Calculated properties

| crystal | space group | case | method | remark | surface energy per unit area [J/m2] | experiment |
|---|---|---|---|---|---|---|
| orthorhombic PtNi5 (110) | Pmmm | 8.4 Å film | EAM (force field) | - | 2.1 | - |
| α-cristobalite silica (001) | - | 15.8 Å film | GGA-PBEsol | - | 2.0 | SiO2 (amorphous): mean surface energy 0.27 J/m² (surface enthalpy) |
| β-Ga2O3 | C2/m | (100) surface, 11.9 Å film | PBEsol+D3 | doubtful: it includes the strain energy of another functional's geometry | 0.9 | - |
| tetragonal ZrTaC2 (110) | P4/mmm | 6.9 Å film | GGA-PBEsol | doubtful: it includes the strain energy of another functional's geometry | 1.8 | - |
| fcc cobalt (111) | - | 18.3 Å film | GGA-PBEsol | doubtful: it includes the strain energy of another functional's geometry | 2.5 | Co (Fm-3m): mean surface energy 1.95 J/m² (solid at melting point) |
| L12 AlFe3 (111) | Pm-3m | 8.3 Å film | GGA-PBEsol | - | 2.4 | - |
| NiAs-type chromium antimonide (11-20) | - | 4.0 Å film | PET-OMat-S (machine-learned potential) | - | 0.7 | - |
| RuFe2Ni | P4/mmm | (110) surface, 6.3 Å film | GGA-PBEsol | doubtful: it includes the strain energy of another functional's geometry | 2.7 | - |
| tetragonal HfSnS4 (110) | I4_1/a | 6.6 Å film | SevenNet-l3i5 (machine-learned potential) | - | 0.4 | - |
| monoclinic Co2Al5 (100) | C2/m | 4.2 Å film | MACE-MPA-0 (machine-learned potential) | - | 1.6 | - |
| zinc-blende gallium phosphide (110) | F-43m | 5.8 Å film | GGA-PBEsol | - | 0.9 | surface energy 1.9 J/m² (zinc-blende, (110) face) |
| rhombohedral Sn4GeSeTe4 (11-20) | R3m | 8.8 Å film | GGA-PBE | - | 0.2 | - |
| AgCuIn4 | I422 | (100) surface, 13.5 Å film | AM05 | doubtful: it includes the strain energy of another functional's geometry | 0.7 | - |
| orthorhombic Au3Bi (100) | Pmmn | 7.0 Å film | GGA-PBEsol | doubtful: it includes the strain energy of another functional's geometry | 0.9 | - |
| hexagonal Ti2SeS (11-20) | P-6m2 | 11.5 Å film | PW91 | doubtful: it includes the strain energy of another functional's geometry | 1.0 | - |
| MnP-type platinum monogermanide (100) | Pnma | 8.6 Å film | GGA-PBE | doubtful: it includes the strain energy of another functional's geometry | 1.3 | - |
| rhombohedral Bi | R-3m | (11-20) surface, 4.6 Å film | GGA-PBE | - | 0.2 | Bi (phase not stated): mean surface energy 0.501 J/m² (509 to 518 K) |
| TaNbTc2 | Fm-3m | (110) surface, 4.5 Å film | LDA (VWN) | doubtful: it includes the strain energy of another functional's geometry | 3.0 | - |
| orthorhombic ZrTiN (100) | Pmn2_1 | 7.8 Å film | PET-OMat-S (machine-learned potential) | - | 2.1 | - |
| Zr3Si2 | P4/mbm | (100) surface, 7.1 Å film | PET-OMat-S (machine-learned potential) | - | 2.1 | - |
| orthorhombic CdMnZnTe3 (010) | Imm2 | 4.4 Å film | PW91+U | doubtful: it includes the strain energy of another functional's geometry | 0.2 | - |
| ZrTiSi2 | Pmn21 | (100) surface, 5.6 Å film | GGA-PBE | - | 1.8 | - |
| Ru2Pt2NiAl5 | P4mm | (110) surface, 8.7 Å film | r²SCAN | doubtful: it includes the strain energy of another functional's geometry | 1.7 | - |
| CrB-type HfNi (001) | - | 8.0 Å film | GGA-PBEsol | - | 2.2 | - |